{"compound": "FeCo4", "space_group": "P-3m1, no. 164", "system": "(0001) slab, 20.2 Å thick", "method": "HSE", "density of electronic states g(E) within roughly 0.2 eV on either side of the Fermi level [states/eV per atom]": 0.269, "spin polarization P close to the Fermi level [%]": -23.21, "max. atomic spin moment ms [Bohr magnetons]": 3.065}